Simulation summary

At the harmonic transition-state theory on rev-vdW-DF2 level, the reaction Ni(CH₂CHCH₂)₂* → Ni(CH₂CHCH₂)(CH₂CHCH)* + H* on Ni-terminated δ-Ni₂Si(100) (axes b < a < c) precovered with 13.4 Si per nm² (supercell area of 1.05 nm²) (remark: this method missed its lab check on clean surfaces' barriers; the surface itself rearranges; may be too fast, as any rise to the separated fragments isn't counted) shows a log10 of the rate constant of the forward reaction in s⁻¹ at 200 °C of 1.2, a log10 of the rate constant of the forward reaction in s⁻¹ at 300 °C of 3.3, a log10 of the rate constant of the forward reaction in s⁻¹ at 400 °C of 4.8 and a log10 of the reactive sticking coefficient at 300 °C of 0.0.
At the harmonic transition-state theory on r2SCAN+rVV10//rev-vdW-DF2 level, the reaction Rh(EtCp)(cod)* → Rh(cod)* + (EtCp)* on Rh(211) precovered with 7.9 O per nm² (1.78 nm² cell, cod: 1,5-cyclooctadiene) (remark: the same calculation in rev-vdW-DF2 missed its lab check on clean surfaces' barriers; the slab's lower magnetic state isn't used; may be too fast, as any rise to the separated fragments isn't counted) shows a log10 of the rate constant of the forward reaction in s⁻¹ at 200 °C of 3.2, a log10 of the rate constant of the forward reaction in s⁻¹ at 300 °C of 4.9 and a log10 of the rate constant of the forward reaction in s⁻¹ at 400 °C of 6.1.
At the harmonic transition-state theory on rev-vdW-DF2 level, Si₃H₈(ads) → SiH₃SiHSiH₃(ads) + H(ads) on Si-terminated tetragonal MoSi₂(112), C₆H₆-precovered at 1.8 nm⁻² (supercell area of 1.65 nm²) (remark: this method missed its lab check on clean surfaces' barriers) shows a log10 of the rate constant of the forward reaction in s⁻¹ at 200 °C of 5.0, a log10 of the rate constant of the forward reaction in s⁻¹ at 300 °C of 6.1, a log10 of the rate constant of the forward reaction in s⁻¹ at 400 °C of 6.8 and a log10 of the reactive sticking probability at 300 °C, assuming no blocking by the layer of -4.5.
According to harmonic transition-state theory on r2SCAN+rVV10//rev-vdW-DF2, the dissociation of adsorbed N₂H₄ into NH₂NH* and H* on Ru(0001) bearing 1.3 1,5-cyclooctadiene per nm² (1.59 nm² cell, cod: 1,5-cyclooctadiene) (remark: the same calculation in rev-vdW-DF2 missed its lab check on clean surfaces' barriers) has a log10 of the rate constant of the forward reaction in s⁻¹ at 200 °C of 6.7, a log10 of the rate constant of the forward reaction in s⁻¹ at 300 °C of 7.9, a log10 of the rate constant of the forward reaction in s⁻¹ at 400 °C of 8.7 and a log10 of the backward rate constant in site⁻¹ s⁻¹ at 300 °C and unit coverages of -0.8.
At the harmonic transition-state theory on r2SCAN+rVV10//rev-vdW-DF2 level, the reaction H2O* + O* → 2 OH* on Al/Cu-terminated η2-CuAl(001) (axes b < c < a) (remark: the same calculation in rev-vdW-DF2 missed its lab check on barriers) shows a 200 °C forward rate constant per site at unit coverages, log10(k/s⁻¹) of 11.4, a 300 °C forward rate constant per site at unit coverages, log10(k/s⁻¹) of 11.6, a 400 °C forward rate constant per site at unit coverages, log10(k/s⁻¹) of 11.7 and a log10 of the backward rate constant in site⁻¹ s⁻¹ at 300 °C and unit coverages of 4.6.
At the harmonic transition-state theory on r2SCAN+rVV10//rev-vdW-DF2 level, the dissociation of adsorbed Si₃H₈ into adsorbed SiH₃SiHSiH₃ and adsorbed H on the Si-terminated (011) surface of MnP-type RhSi (b < a < c setting) precovered with 8.8 Cl per nm² (supercell area of 1.58 nm²) (remark: the same calculation in rev-vdW-DF2 missed its lab check on clean surfaces' barriers; the barrier may be far too high, as the path may not begin at the reactant's lowest pose; the layer rearranges into a higher form than its reference, and a lower one may exist; the barrier may be too low, as DFT didn't follow the whole path) shows a log10 of the rate constant of the forward reaction in s⁻¹ at 200 °C of 5.7, a log10 of the rate constant of the forward reaction in s⁻¹ at 300 °C of 6.8, a log10 of the rate constant of the forward reaction in s⁻¹ at 400 °C of 7.7 and a log10 of the reactive sticking probability at 300 °C, assuming no blocking by the layer of -4.9.
At the harmonic transition-state theory on optB88-vdW//rev-vdW-DF2 level, the reaction Zr(CH3O)(MeCp)(CH3)* → Zr(CH3O)(CH3)* + (MeCp)* on Si-terminated ZrSi2(021) (axes c < a < b) (remark: the same calculation in rev-vdW-DF2 missed its lab check on barriers) shows a log10 of the rate constant of the forward reaction in s⁻¹ at 200 °C of -4.8, a log10 of the rate constant of the forward reaction in s⁻¹ at 300 °C of -1.2, a log10 of the rate constant of the forward reaction in s⁻¹ at 400 °C of 1.4 and a log10 of the backward rate constant in site⁻¹ s⁻¹ at 300 °C and unit coverages of 4.4.
At the harmonic transition-state theory on r2SCAN+rVV10//rev-vdW-DF2 level, the AlI₂* + NiCl₂* → AlClI₂* + NiCl* step on the (100) surface of NiAl with Al termination (remark: the same calculation in rev-vdW-DF2 missed its lab check on barriers; an adsorbate has partly split) shows a 200 °C forward rate constant per site at unit coverages, log10(k/s⁻¹) of 8.9, a 300 °C forward rate constant per site at unit coverages, log10(k/s⁻¹) of 9.5 and a 400 °C forward rate constant per site at unit coverages, log10(k/s⁻¹) of 10.0.
According to harmonic transition-state theory on optB88-vdW//rev-vdW-DF2, SiCl₄* → SiCl₃* + Cl* on the Si-terminated CoSi₂(111) surface with 0.7 iPr-DAD/nm² preadsorbed (1.49 nm² cell, iPr-dad: 1,4-diisopropyl-1,4-diazabutadiene) (remark: the same calculation in rev-vdW-DF2 missed its lab check on clean surfaces' barriers; may be too fast, as any rise to the separated fragments isn't counted) has a log10 of the rate constant of the forward reaction in s⁻¹ at 200 °C of 2.5, a log10 of the rate constant of the forward reaction in s⁻¹ at 300 °C of 4.3, a log10 of the rate constant of the forward reaction in s⁻¹ at 400 °C of 5.5 and a log10 of the reactive sticking probability at 300 °C, assuming no blocking by the layer of -5.9.
According to harmonic transition-state theory on rev-vdW-DF2, the reaction ScBr3* + Al* → ScBr2* + AlBr* on Al/Sc-terminated Al3Sc(111) precovered with 16.4 Al per nm² (supercell area of 1.16 nm²) (remark: this method missed its lab check on clean surfaces' barriers; the surface itself rearranges; the layer rearranges into a lower form than its reference; an adsorbed state may be short-lived; may be too fast, as any rise to the separated fragments isn't counted) has a 200 °C forward rate constant per site at unit coverages, log10(k/s⁻¹) of 6.3, a 300 °C forward rate constant per site at unit coverages, log10(k/s⁻¹) of 7.4 and a 400 °C forward rate constant per site at unit coverages, log10(k/s⁻¹) of 8.2.
At the harmonic transition-state theory on r2SCAN+rVV10//rev-vdW-DF2 level, the surface reaction Si(CH₃)₃(OC(CF₃)(CHC(CF₃)(O)))(ads) → Si(CH₃)₂(OC(CF₃)(CHC(CF₃)(O)))(ads) + CH₃(ads) on Cu(111) (remark: the same calculation in rev-vdW-DF2 missed its lab check on barriers) shows a log10 of the rate constant of the forward reaction in s⁻¹ at 200 °C of -5.2, a log10 of the rate constant of the forward reaction in s⁻¹ at 300 °C of -2.1, a log10 of the rate constant of the forward reaction in s⁻¹ at 400 °C of 0.2, a log10 of the backward rate constant in site⁻¹ s⁻¹ at 300 °C and unit coverages of 1.7 and a log10 of the reactive sticking coefficient at 300 °C of -8.2.
At the harmonic transition-state theory on RPBE//rev-vdW-DF2 level, the reaction Ir(EtCp)(cod)* → Ir(cyclo[C(CHCH3)CHCHCHCH])(cod)* + H* on Ir(211) precovered with 7.7 NH per nm² (1.82 nm² cell, cod: 1,5-cyclooctadiene) (remark: an adsorbed state may be short-lived; may be too fast, as any rise to the separated fragments isn't counted; the reactant is unbound in this method, so this means little) shows a log10 of the rate constant of the forward reaction in s⁻¹ at 200 °C of -2.3, a log10 of the rate constant of the forward reaction in s⁻¹ at 300 °C of 0.4 and a log10 of the rate constant of the forward reaction in s⁻¹ at 400 °C of 2.3.
At the harmonic transition-state theory on r2SCAN+rVV10//rev-vdW-DF2 level, the reaction HCOOH* → HCO* + OH* on Mo(321) precovered with 7.2 Cl per nm² (1.11 nm² cell) (remark: the same calculation in rev-vdW-DF2 missed its lab check on clean surfaces' barriers; the layer rearranges into a higher form than its reference, and a lower one may exist) shows a log10 of the rate constant of the forward reaction in s⁻¹ at 200 °C of 7.8, a log10 of the rate constant of the forward reaction in s⁻¹ at 300 °C of 8.7 and a log10 of the rate constant of the forward reaction in s⁻¹ at 400 °C of 9.4.
According to harmonic transition-state theory on r2SCAN+rVV10//rev-vdW-DF2, the reaction EtCpH* → (EtCp)* + H* on Si-terminated NiSi2(111) precovered with 13.0 Si per nm² (1.15 nm² cell, EtCpH: 1-ethylcyclopentadiene) (remark: the same calculation in rev-vdW-DF2 missed its lab check on clean surfaces' barriers; the surface itself rearranges; the barrier may be too high, as the path starts above the reactants' lowest state) has a log10 of the rate constant of the forward reaction in s⁻¹ at 200 °C of -0.2, a log10 of the rate constant of the forward reaction in s⁻¹ at 300 °C of 2.4 and a log10 of the rate constant of the forward reaction in s⁻¹ at 400 °C of 4.2.
At the harmonic transition-state theory on rev-vdW-DF2 level, Br loss from TiBr₄* to form TiBr₃* and Br* on the Si-terminated (111) facet of C54-type TiSi₂ already bearing 17.6 H adatoms per nm² (supercell area of 1.36 nm²) (remark: this method missed its lab check on clean surfaces' barriers; the surface itself rearranges; an adsorbed state may be short-lived; the layer has a lower arrangement that the search missed; the search may have missed a lower arrangement of the layer; may include a further rebuilding of the surface; may be too fast, as any rise to the separated fragments isn't counted) shows a log10 of the rate constant of the forward reaction in s⁻¹ at 200 °C of 3.9, a log10 of the rate constant of the forward reaction in s⁻¹ at 300 °C of 5.4 and a log10 of the rate constant of the forward reaction in s⁻¹ at 400 °C of 6.5.
According to harmonic transition-state theory on r2SCAN+rVV10//rev-vdW-DF2, the surface reaction Si₂H₆(ads) → SiH₃SiH₂(ads) + H(ads) on Co/Si-terminated CoSi(100) initially covered with CH₂CHCH₂ at 3.4 per nm² (supercell area of 1.17 nm²) (remark: the same calculation in rev-vdW-DF2 missed its lab check on clean surfaces' barriers; the layer rearranges into a higher form than its reference, and a lower one may exist; an adsorbed state may be short-lived; it may split as it lands; the slab's lower magnetic state isn't used) has a log10 of the rate constant of the forward reaction in s⁻¹ at 200 °C of 12.6, a log10 of the rate constant of the forward reaction in s⁻¹ at 300 °C of 12.7 and a log10 of the rate constant of the forward reaction in s⁻¹ at 400 °C of 12.8.
At the harmonic transition-state theory on optB88-vdW//rev-vdW-DF2 level, Ni(NO)* dissociation to Ni* + NO* over Al-terminated Ni₂Al₃(101̄1) (remark: the same calculation in rev-vdW-DF2 missed its lab check on barriers; a ligand is bound by another atom than usual) shows a log10 of the rate constant of the forward reaction in s⁻¹ at 200 °C of 10.5, a log10 of the rate constant of the forward reaction in s⁻¹ at 300 °C of 10.9 and a log10 of the rate constant of the forward reaction in s⁻¹ at 400 °C of 11.2.
At the harmonic transition-state theory on RPBE//rev-vdW-DF2 level, Ru(PF₃)₃* dissociation into Ru(PF₃)₂* and PF₃* on the Al/Ru-terminated RuAl(110) surface shows a log10 of the rate constant of the forward reaction in s⁻¹ at 200 °C of 12.2, a log10 of the rate constant of the forward reaction in s⁻¹ at 300 °C of 12.3 and a log10 of the rate constant of the forward reaction in s⁻¹ at 400 °C of 12.4.
According to harmonic transition-state theory on RPBE//rev-vdW-DF2, SiH₂Cl₂* → SiH₂Cl* + Cl* on CsCl-type RuSi(110), Ru/Si termination, 2.1 C(CH2)3 per nm² precoverage (0.97 nm² cell, tmm: trimethylenemethane) (remark: the surface itself rearranges; the layer rearranges into a higher form than its reference, and a lower one may exist; an adsorbed state may be short-lived; it may split as it lands; the barrier may be far too high, as the path may not begin at the reactant's lowest pose) has a log10 of the rate constant of the forward reaction in s⁻¹ at 200 °C of 5.9, a log10 of the rate constant of the forward reaction in s⁻¹ at 300 °C of 7.1 and a log10 of the rate constant of the forward reaction in s⁻¹ at 400 °C of 7.9.
According to harmonic transition-state theory on r2SCAN+rVV10//rev-vdW-DF2, the reaction Cu(hfac)(vtms)* → Cu(vtms)* + hfac* on Al-terminated θ-CuAl2(001) precovered with 5.5 C2H5 per nm² (1.83 nm² cell, hfac: hexafluoroacetylacetonate, vtms: vinyltrimethylsilane, SiC5H12) (remark: the same calculation in rev-vdW-DF2 missed its lab check on clean surfaces' barriers; the surface itself rearranges; it may split as it lands; the layer rearranges into a higher form than its reference, and a lower one may exist; no saddle was found on the path; may be too fast, as any rise to the separated fragments isn't counted) has a log10 of the rate constant of the forward reaction in s⁻¹ at 200 °C of 4.8, a log10 of the rate constant of the forward reaction in s⁻¹ at 300 °C of 5.9 and a log10 of the rate constant of the forward reaction in s⁻¹ at 400 °C of 6.8.
At the harmonic transition-state theory on r2SCAN+rVV10//rev-vdW-DF2 level, the reaction NiCp(NO)* → Ni(cyclo[CCHCHCHCH])(NO)* + H* on Ni/Si-terminated NiSi(111) precovered with 5.2 CH3 per nm² (supercell area of 1.16 nm²) (remark: the same calculation in rev-vdW-DF2 missed its lab check on clean surfaces' barriers; the layer rearranges into a higher form than its reference, and a lower one may exist; an adsorbed state may be short-lived; the barrier may be too high, as the path starts above the reactants' lowest state; may be too fast, as any rise to the separated fragments isn't counted) shows a log10 of the rate constant of the forward reaction in s⁻¹ at 200 °C of -5.4, a log10 of the rate constant of the forward reaction in s⁻¹ at 300 °C of -2.2 and a log10 of the rate constant of the forward reaction in s⁻¹ at 400 °C of 0.0.
At the harmonic transition-state theory on r2SCAN+rVV10//rev-vdW-DF2 level, the dissociation of cyclo[CH(SiI₂)CHCHCHCH]* into cyclo[CH(SiI)CHCHCHCH]* and I* on Sc/Si-terminated ScSi(010) (c < a < b setting) (remark: the same calculation in rev-vdW-DF2 missed its lab check on barriers; only an estimate, as no saddle converged) shows a log10 of the rate constant of the forward reaction in s⁻¹ at 200 °C of 11.3, a log10 of the rate constant of the forward reaction in s⁻¹ at 300 °C of 11.6, a log10 of the rate constant of the forward reaction in s⁻¹ at 400 °C of 11.8 and a log10 of the backward rate constant in site⁻¹ s⁻¹ at 300 °C and unit coverages of 3.7.
At the harmonic transition-state theory on rev-vdW-DF2 level, Al(C₂H₅)(CH₃)(ads) → Al(C₂H₅)(ads) + CH₃(ads) on Al-terminated ZrAl3-type ZrAl₃(110) (remark: this method missed its lab check on barriers) shows a log10 of the rate constant of the forward reaction in s⁻¹ at 200 °C of 12.2, a log10 of the rate constant of the forward reaction in s⁻¹ at 300 °C of 12.2, a log10 of the rate constant of the forward reaction in s⁻¹ at 400 °C of 12.1 and a log10 of the backward rate constant in site⁻¹ s⁻¹ at 300 °C and unit coverages of 10.6.
According to harmonic transition-state theory on RPBE//rev-vdW-DF2, the reaction MoH2Cp2* → MoHCp2* + H* on Si-terminated Mo5Si3(110) (remark: the reactant is unbound in this method, so this means little) has a log10 of the rate constant of the forward reaction in s⁻¹ at 200 °C of 13.0, a log10 of the rate constant of the forward reaction in s⁻¹ at 300 °C of 13.1 and a log10 of the rate constant of the forward reaction in s⁻¹ at 400 °C of 13.1.
According to harmonic transition-state theory on RPBE//rev-vdW-DF2, Ni(tmeda)Cl₂(ads) + Si(ads) → Ni(tmeda)Cl(ads) + SiCl(ads) on Ni(111) (tmeda: tetramethylethylenediamine) (remark: the path may rise further; only an estimate, as no saddle converged) has a 200 °C forward rate constant per site at unit coverages, log10(k/s⁻¹) of 11.8, a 300 °C forward rate constant per site at unit coverages, log10(k/s⁻¹) of 11.9, a 400 °C forward rate constant per site at unit coverages, log10(k/s⁻¹) of 12.0 and a log10 of the backward rate constant in site⁻¹ s⁻¹ at 300 °C and unit coverages of 0.0.
At the harmonic transition-state theory on optB88-vdW//rev-vdW-DF2 level, WCl₅(ads) → WCl₄(ads) + Cl(ads) on WSi₂(112) (tetragonal, Si termination, I precoverage 5.6 nm⁻²) (supercell area of 1.24 nm²) (remark: the same calculation in rev-vdW-DF2 missed its lab check on clean surfaces' barriers; the surface itself rearranges; the layer rearranges into a higher form than its reference, and a lower one may exist; the layer has a lower arrangement that the search missed; may include a further rebuilding of the surface; may be too fast, as any rise to the separated fragments isn't counted) shows a log10 of the rate constant of the forward reaction in s⁻¹ at 200 °C of 9.6, a log10 of the rate constant of the forward reaction in s⁻¹ at 300 °C of 10.1 and a log10 of the rate constant of the forward reaction in s⁻¹ at 400 °C of 10.5.